1. monoclinic hafnium oxide, Tc atom occupying a Hf lattice site, charge +1, spin 1, about C1 symmetry, nucleus: Hf with 7 O at 2.03 to 2.24 Å, 3.41 Å from the atom with the most spin: hybrid DFT (HSE06) atomic spin population (Voronoi partitioning) 0.004 electrons, integrated p spin density inside the atomic PAW sphere 0.001 electrons, d-orbital spin population in the atom's PAW sphere 0.002 electrons
2. diamond cubic silicon (Fd3̄m), Pt at a substitutional site next to Se at a substitutional site, charge +1, spin 1/2, about C1 symmetry, nucleus: Si with 4 Si at 2.35 to 2.36 Å, 3.87 Å from the atom with the most spin: hybrid DFT (HSE06) (remark: sensitive to the k-mesh) atomic spin population (Voronoi partitioning) 0.046 electrons, s contribution to the site's PAW-sphere spin magnetisation 0.004 electrons, integrated p spin density inside the atomic PAW sphere 0.013 electrons, d-orbital spin population in the atom's PAW sphere 0.003 electrons
3. zinc-blende SiGe (F4̄3m), Sn atom occupying a Ge lattice site next to a Si-site vacancy, an ordered alloy, charge -1, spin 1/2, about Cs symmetry, nucleus: Si with 3 Ge at 2.39 to 2.45 Å and 1 Sn at 2.73 Å, 4.25 Å from the atom with the most spin: PBEsol on HSE06 geometries (remark: sensitive to the k-mesh) atomic spin population (Voronoi partitioning) -0.006 electrons
4. 4H-SiC (P63mc), vanadium (V, which isn't a vacancy) on Si's site, 4H polytype, charge 0, spin 1/2, on the quasi-cubic site of Si, about Cs symmetry, nucleus: Si with 4 C at 1.87 to 1.90 Å, 3.07 Å from the atom with the most spin, mean of 2 alike: DD-PBE0 on HSE06 geometries atomic spin population (Voronoi partitioning) 0.007 electrons